Simulation summary

According to RPBE//rev-vdW-DF2, CH3CH2OH on Ru(0001) with 1.9 chd nm⁻² preadsorbed (1.59 nm² cell, chd: 1,3-cyclohexadiene) (remark: the same calculation in rev-vdW-DF2 missed its lab check on clean surfaces) has an adsorbate binding energy (negative = attractive) of 0.24 eV.